First-principles data

TlAsO2 (space group Cc, No. 9) / HSE06 / theoretical band gap 3.17 eV
LiRb2Cl3 (space group Cmcm, No. 63) / r²SCAN / Eg (r2SCAN, no SOC) 5.95 eV
Zn9Y2Ca (space group R-3m, No. 166) / r²SCAN / density of electronic states at εF 0.50 per eV per atom
Na3NiAsO7C (space group P2_1/m, No. 11) / r2SCAN+U shifted to the HSE06 gap / nb(589 nm) 1.62 / refractive index at 589 nm nearly normal to the bc plane 1.66 / n at 589 nm along the indicatrix axis 5° from the crystallographic c axis 1.70
Rh2YSi2 (space group I4/mmm, No. 139) / r²SCAN / ρλ product along the least favorable axis 19.0 ×10⁻¹⁶ Ω m²
YAgCsBr5 (space group C2/c, No. 15) / r2SCAN+rVV10 / EFG tensor eigenvalue Vzz for Cs 5.45 ×10²¹ V/m² / asymmetry parameter of the electric field gradient at Cs 0.99 / magnitude of e²qQ/h at the Cs site 0.452 MHz / highest NQR transition frequency for Cs 0.087 MHz / EFG tensor eigenvalue Vzz for Ag -3.72 ×10²¹ V/m² / asymmetry parameter of the electric field gradient at Ag 0.70
Nb3Ti4 (space group I4/mmm, No. 139) / r²SCAN / total magnetic moment per atom 0.00 μB/atom
CrIn2CdCl6 (space group I4/m, No. 87) / r2SCAN+U+rVV10 / μ0M 0.18 T
PbB2Cl8 (space group C2/c, No. 15) / r2SCAN+rVV10 / average volume per atom 24.3 A^3/atom
Pd4SrP2 (space group Cmmm, No. 65) / r²SCAN / Sr-4d N(EF) per eV per Sr atom 0.34 / Pd-4d N(EF) per eV per Pd atom 0.38 / P-3p N(EF) per eV per P atom 0.44
RhSrGeSi2 (space group I4mm, No. 107) / r²SCAN / position of the reflectivity dip 460 nm / R at the reflectance dip 42 %
HfZr2Sn4Sb2 (space group C2) / HSE06 / theoretical band gap 0.00 eV
Sm2Co17H3 (space group R-3m) / r²SCAN / nearest-neighbour Co–H distance 1.83 angstrom / shortest Co–Co distance 2.30 angstrom / nearest-neighbour Sm–H distance 2.42 angstrom
NaTlCrO4 (space group P21/m) / r²SCAN / theoretical band gap 2.91 eV
C12H12Cl4CuN2 (space group P-1, No. 2) / r2SCAN+rVV10 / K/μ 3.11 / compressional wave velocity 3.99 km/s / transverse sound velocity 1.90 km/s / mean sound speed 2.13 km/s / Debye temperature TD 284 K / minimum phonon thermal conductivity 0.87 W m⁻¹ K⁻¹
Bi2CuCa (space group P4/nmm, No. 129) / r2SCAN+rVV10 / Im ε_inter at ħω = 3 eV 17 / Im ε_inter at ħω = 5 eV 6.0
Al3Rh2MnTi3 (space group P-62m, No. 189) / r²SCAN / B0 168 GPa
SrLiB9O15 (space group R3c, No. 161) / r2SCAN shifted to the HSE06 gap / long-wavelength limit of the optical refractive index n∞ 1.54 / high-frequency relative permittivity 2.36 / index of refraction at 589 nm 1.55 / optical birefringence (λ → ∞) 0.016 / birefringence at a wavelength of 589 nm 0.016 / Vd 85
FrRbHgF4 (space group I4mm) / r2SCAN shifted to the HSE06 gap / threshold energy for direct absorption of 1 per micrometer 5.11 eV / theoretical absorption threshold measured from the band-gap energy 1.44 eV / threshold energy for direct absorption of 10 per micrometer 5.24 eV / direct optical absorption coefficient α at λ = 589 nm 0.00 per μm / ideal solar cell efficiency for a 0.5 μm thick absorber with direct absorption only 0.0 %
AlTaO4 (space group Cmmm) / r2SCAN shifted to the HSE06 gap / long-wavelength limit of the optical refractive index n∞ 2.04 / high-frequency relative permittivity 4.15 / index of refraction at 589 nm 2.08 / optical birefringence (λ → ∞) 0.154 / birefringence at a wavelength of 589 nm 0.164 / Vd 35
IrNiLa2 (space group P2_1/m, No. 11) / r²SCAN / average La Bader charge 1.29 e / average Ni Bader charge -0.89 e / average Ir Bader charge -1.69 e
Pt6IrFe3 (space group P2_1/m, No. 11) / r²SCAN / average volume per atom 14.5 A^3/atom
Pt2Pd3Fe4 (space group C2/m, No. 12) / r²SCAN / ħω_p 5.12 eV / root-mean-square Fermi velocity 4.54 ×10⁵ m/s / interconnect figure of merit ρλ 11.9 ×10⁻¹⁶ Ω m² / lowest plasma frequency ωp 4.88 eV / largest intraband plasma frequency 5.34 eV / product of bulk resistivity and mean free path (ρ0λ) along the optimal axis 11.1 ×10⁻¹⁶ Ω m²
full-Heusler AlMnCo2 / r²SCAN / average volume per atom 11.3 A^3/atom